According to rVV10, Ge$_{2}$SSe$_{2}$Te [P3m1, No. 156] has a lowest optical-branch frequency at the BZ center (negative for an imaginary mode) of 17.11 1/cm.
At the DFT (r2SCAN) level, WAl$_{2}$O$_{6}$ [P$\bar{3}$1m, No. 162] (under 2.5 GPa) shows a lowest optical-branch frequency at the BZ center (negative for an imaginary mode) of 268.0 1/cm, an average κ$_{L}$ at room temperature of 25.76 W/m-K, a lattice thermal conductivity κ$_{⊥}$ (normal to c) at room temperature of 24.14 W/m-K, a κ$_{L}$,c(300 K) of 29.00 W/m-K and an isotropic average of the lattice thermal conductivity tensor at room temperature in the absence of isotopic disorder of 26.06 W/m-K.
At the CHGNet 0.3.0 (machine-learned potential) level, Sc3NiCu2 [Cmmm] (at 2 GPa) shows a lowest optical-branch frequency at the BZ center (negative for an imaginary mode) of -25.57 1/cm.
At the DFT (PBEsol) level, SnPt$_{2}$Rh [P4/mmm, No. 123] (uniaxial strain ∥ [110]: -1.2%) shows a lowest optical-branch frequency at the BZ center (negative for an imaginary mode) of 100.9 1/cm.
At the DFT (PBEsol) level, hexagonal ZnTe [P6$_{3}$mc, No. 186] ((10$\bar{1}$0) in-plane biaxial strain of -2.4%) shows a lowest optical-branch frequency at the BZ center (negative for an imaginary mode) of 34.77 1/cm.
According to hybrid DFT (HSE06), YGaO3 [R-3c] has a lowest optical-branch frequency at the BZ center (negative for an imaginary mode) of -118.6 1/cm.
At the DFT (r2SCAN) level, HfCu [P4/nmm] (on the lattice of HfPd) shows a lowest optical-branch frequency at the BZ center (negative for an imaginary mode) of 106.4 1/cm.
According to DFT (PBEsol), ZnHg$_{2}$Mg$_{2}$S$_{5}$ [I$\bar{4}$m2, No. 119] has a lowest optical-branch frequency at the BZ center (negative for an imaginary mode) of 27.14 1/cm.
According to DFT (r2SCAN), BiNi$_{6}$V [P4/mmm, No. 123] ((001) in-plane biaxial strain of -1%) has a lowest optical-branch frequency at the BZ center (negative for an imaginary mode) of 36.25 1/cm.
According to N12, GaInCa$_{6}$O$_{2}$ [Fm$\bar{3}$m, No. 225] has a lowest optical-branch frequency at the BZ center (negative for an imaginary mode) of 55.75 1/cm.
According to GFN1-xTB (tight binding), GaAl$_{3}$As$_{3}$Bi [R3m, No. 160] has a lowest optical-branch frequency at the BZ center (negative for an imaginary mode) of 28.11 1/cm.
According to DFT (PBEsol), Cu2CdSiS2Te2 [C2] (-2% uniaxial strain along [001]) has a lowest optical-branch frequency at the BZ center (negative for an imaginary mode) of 49.24 1/cm.
According to hybrid DFT (HSE06), Zr7Mo [P4/mmm] has a lowest optical-branch frequency at the BZ center (negative for an imaginary mode) of -137.7 1/cm.
According to PET-OMat-S (machine-learned potential), NbTa$_{2}$CN$_{2}$ [Pm, No. 6] has a lowest optical-branch frequency at the BZ center (negative for an imaginary mode) of 141.9 1/cm.
At the DFT (r2SCAN) level, GeSi$_{9}$C$_{2}$ [Pmm2, No. 25] (+2.4% strain along the [100] axis, no transverse cell relaxation) shows a lowest optical-branch frequency at the BZ center (negative for an imaginary mode) of 91.01 1/cm.
According to MACE-MPA-0 (machine-learned potential), SnSrBa$_{2}$O [P4/mmm, No. 123] has a lowest optical-branch frequency at the BZ center (negative for an imaginary mode) of 47.77 1/cm.
At the DFT (PBEsol) level, Ti2Nb2CN3 [Amm2] shows a lowest optical-branch frequency at the BZ center (negative for an imaginary mode) of 182.8 1/cm, an EPC constant λ of 0.695 and a mean free path of electrons at room temperature of 2.456 nm.
At the hybrid DFT (HSE06) level, SrNi2Al [R-3m] shows a lowest optical-branch frequency at the BZ center (negative for an imaginary mode) of 76.88 1/cm.
According to PET-OMAD-S (machine-learned potential), Ga$_{2}$Ag$_{2}$GeO$_{6}$ [C2/m, No. 12] (under 6 GPa) has a lowest optical-branch frequency at the BZ center (negative for an imaginary mode) of 55.69 1/cm.
At the DFT (PBEsol) level, Ru$_{3}$W$_{2}$Ta$_{4}$ [P$\bar{3}$m1, No. 164] shows a lowest optical-branch frequency at the BZ center (negative for an imaginary mode) of 74.80 1/cm, an e-ph resistivity at room temperature (I ∥ ab) of 71.44 micro-ohm cm, a c-axis electron-phonon resistivity at room temperature of 41.13 micro-ohm cm, an EPC constant λ of 0.948 and a mean free path of electrons at room temperature of 2.060 nm.
According to r²SCAN+D3(BJ), BCl [P4$_{2}$/nmc, No. 137] (under 0.5 GPa) has a lowest optical-branch frequency at the BZ center (negative for an imaginary mode) of 33.62 1/cm.
At the MACE-MPA-0 (machine-learned potential) level, Heusler ZrPd2Al [Fm-3m] (+1% biaxial strain in the (001) plane) shows a lowest optical-branch frequency at the BZ center (negative for an imaginary mode) of 89.55 1/cm.
According to PET-OMat-S (machine-learned potential), CrCa$_{2}$SbO$_{6}$ [C2/m, No. 12] has a lowest optical-branch frequency at the BZ center (negative for an imaginary mode) of 90.10 1/cm.
At the DFT (PBEsol) level, SiC [I2$_{1}$2$_{1}$2$_{1}$, No. 24] (under 20 GPa) shows a lowest optical-branch frequency at the BZ center (negative for an imaginary mode) of 191.7 1/cm.